GeIrTe (space group P21/c), electrons by HSE06 + SOC → maximum power factor divided by relaxation time at room temperature 29 ×10¹⁰ W/(m K² s), maximum power factor divided by relaxation time at 600 K 63 ×10¹⁰ W/(m K² s), maximum power factor divided by relaxation time at 900 K 81 ×10¹⁰ W/(m K² s)
Ba2In (space group Pnma) by r2SCAN → per cent change in a-axis length for a unit-cell volume change of 1 per cent 0.77, axial strain ε_b (%) at a volume strain of 1% 0.06, % change in c per 1% change in cell volume 0.17
Ba1 O7 P2 Zn1 (space group P-1), electron transport by r2SCAN + SOC → maximum power factor divided by relaxation time at room temperature 3.1 ×10¹⁰ W/(m K² s), maximum power factor divided by relaxation time at 600 K 8.5 ×10¹⁰ W/(m K² s), maximum power factor divided by relaxation time at 900 K 15 ×10¹⁰ W/(m K² s)
Ba2 Mo1 O5 (space group Pna2_1), at 600 kelvin by r2SCAN → median mean free path (MFP) of heat-conducting phonons 6.1 nm, median speed of heat-carrying phonons 2.2 km/s, median τ of heat-carrying phonons 2.9 ps
In1 S3 Sb1 (space group Pnma) by r2SCAN + SOC → intrinsic carrier concentration n_i at T = 900 K 8.6e+15 per cm³
zircon-type ScPO4 (space group I41/amd), at 600 K by r2SCAN → median mean free path (MFP) of heat-conducting phonons 12 nm, median speed of heat-carrying phonons 4.4 km/s, median τ of heat-carrying phonons 2.2 ps
double perovskite La2ZnPtO6, electron transport by r2SCAN + SOC → S at carrier concentration 1e+18 cm⁻³ and T = 600 K -703 μV K⁻¹, S at carrier concentration 1e+19 cm⁻³ and T = 600 K -504 μV K⁻¹, S at carrier concentration 1e+20 cm⁻³ and T = 600 K -309 μV K⁻¹, S at carrier concentration 1e+21 cm⁻³ and T = 600 K -130 μV K⁻¹
Y4AsPSe2 (space group P2/m) by r2SCAN → Tc with μ* = 0.10 0.00 K, Tc with μ* = 0.16 0.00 K